Calculations on interstitial C in the Pd(111) subsurface (1.7 carbon atoms per nm², in the most stable of the sites lying 2.15 to 4.3 Å under the surface) with rev-vdW-DF2 yield a signed vertical distance of C above the clean slab's top atoms of -3.32 Å, a shortest C–Pd distance of 2.01 Å and a net Bader charge of C of -0.28 e.